With HSE06, we obtain for a neutral Ga vacancy (site 1 of 3) in In2Ga3Al2Sb7 (Imm2) (28-atom cell, from the pure elements) (remark: doubtful: it includes the strain energy of another functional's geometry) a formation energy E_f of 2.9 eV. With LDA, we obtain for neutral Te on the Sn site (Te_Sn) in rhombohedral SnGeSeTe (R3m) (28-atom supercell) a calculated gap between the highest occupied and lowest unoccupied levels of 0.000 eV. With r²SCAN, we obtain for orthorhombic Cu3GeO4 (Pmn21) a unit cell dimension a of 6.421 Å, a lattice parameter b of 5.474 Å, a length of lattice vector c of 5.241 Å, a ρ_calc of 5.900 g/cm3, a mean NN distance of 1.829 Å and a minimum interatomic distance of 1.750 Å. With HSE06, we obtain for a neutral N vacancy (V_N) in tetragonal MgRh2NiN (P4/mmm) (30-atom supercell) an electronic DOS in a window of about ±0.4 eV centered on the Fermi energy of 0.392 states/eV per atom. Calculations on orthorhombic AgInBi (Immm) with PET-OMat-S (machine-learned potential) yield a formation energy of 0.1 eV atom⁻¹. Calculations on Cs3Na5Te8 (Cm) with GW (G0W0 from PBEsol) (remark: doubtful: the cells may differ in a second way, such as a distortion that only some of them made, so their differences needn't come from the stated change) yield a calculated bandgap of 1.4 eV. Calculations on Na substituting for Si in Ni3Si (Pm-3m) (1 in 8) with HSE06 (remark: doubtful: it includes the strain energy of another functional's geometry) yield a substitution energy of 2.0 eV. With r²SCAN, we obtain for NbMoN2 (P63/mmc) a formation energy of -0.9 eV atom⁻¹. Calculations on monoclinic Sn2SiTe3S (Cm) with B3LYP yield a calculated bandgap of 1.8 eV. Calculations on neutral Se on the Pt site (Se_Pt) (next to 6 S) in trigonal Sn2Pt2S5Se3 (P3m1) (36-atom supercell) with r2SCANh yield a calculated widest gap in the density of states around E_F of 0.985 eV and a calculated gap between the highest occupied and lowest unoccupied levels of 0.985 eV. Calculations on a neutral Ru vacancy (V_Ru) in monoclinic Hf2RuSi2 (C2/m) (30-atom supercell) with r²SCAN yield a mean radial shift ⟨Δr⟩ of the defect's first neighbours (negative if inward) of -0.135 Å and a max. displacement of host atoms of 0.205 Å. Calculations on Fe on the Ni site (Fe_Ni) (site 1 of 3) in hexagonal CoNi7 (P-6m2) (1 of 21 replaced) with v2-sregTM yield an electronic DOS in a window of about ±0.4 eV centered on the Fermi energy of 1.289 states/eV per atom, a spin polarization ratio near the Fermi energy of -73.00 %, a cell spin magnetic moment of 21.48 μB and a largest atomic spin magnetic moment of 2.864 μB.